Task: estimate the r2SCAN+SOC result for the (111) face of L12 ScRh3 (6.7 Å film).
Answer: work function Φ 4.38 eV

Experiment gives SnS (orthorhombic) a refractive index of 3.6 (single crystal, infrared, extrapolated to zero wavelength, excluding lattice and free-carrier parts, infrared reflection).
Q: What does rev-vdW-DF2 give for SnS in P21/m?
A: The E_onset (α = 10 μm⁻¹) is 1.223 eV, the R(589 nm) is 53.61 %, the real part of the complex refractive index at 589 nm is 4.931, the extinction coefficient k at 589 nm is 2.709, the real part of the complex refractive index at 193 nm is 1.030 and the extinction coefficient k at 193 nm is 1.985.

Task: estimate the r2SCAN result for the (100) face of Ti3Au4Al in I4/mmm, #139 (8.8 Å film) (remark: doubtful: it includes the strain energy of another functional's geometry).
Answer: surface energy 1.42 J/m²

Task: estimate the LDA result for the (010) surface of SnGe2SeTe2 in Cm (4.2 Å film) (remark: doubtful: it includes the strain energy of another functional's geometry).
Answer: surface energy 0.33 J/m²

Task: estimate the LDA result for the (100) face of CaPdPtGe2 in P4/nmm, #129 (6.5 Å film).
Answer: work function Φ 4.09 eV

Task: estimate the HSE06 result for Zn substituting for Bi in Ba2BiTaO6 in R-3 (1 in 4) (remark: doubtful).
Answer: net spin magnetic moment per cell 0.250 μ_B and largest local magnetic moment (spin contribution) 0.018 μ_B

Task: estimate the PBEsol result for HfZrTaS6 in P3m1, #156.
Answer: DOS near EF (about ±0.4 eV) 0.266 states/eV per atom

Q: What does SevenNet-l3i5 (machine-learned potential) give for the (110) face of Pt3AuZn4 in P4/mmm, #123 (10.1 Å film)?
A: The surface energy is 1.40 J/m².

Q: What does PBEsol give for the (110) face of RuRhAl2 in Fm-3m, #225 (8.4 Å film)?
A: The work function Φ is 4.78 eV.

Task: estimate the PBEsol result for a vanadium substitutional on W in BaWO4 (barium tungstate) in C2/c, #15 (1 in 4) (remark: doubtful: it relaxed to a cell whose proportions differ from the given one's by over 8%).
Answer: net spin magnetic moment per cell 1 μ_B and largest local magnetic moment (spin contribution) 0.198 μ_B

Q: What does r2SCAN give for a Na_Pt center (site 1 of 3) in PtS (platinum(II) sulfide) in P4_2/m, #84 (1 in 16)?
A: The lattice parameter along the a axis is 6.475 Å, the unit-cell edge length c is 6.635 Å, the average distance from the dopant site to its 4 nearest neighbors is 2.541 Å and the relative change in volume per atom is 0.993 %.

Task: estimate the PET-OMat-S (machine-learned potential) result for TaVCrCo in I4/mmm, #139.
Answer: bulk modulus B 205 GPa